We ran LAK on open-framework Si (Si24) in Cmcm (+2.25% shear strain between [010] and [100]) and found that its E<sub>strained</sub> − E<sub>unstrained</sub> is 2.011 meV atom⁻¹ and its tangential stress is 1.312 GPa.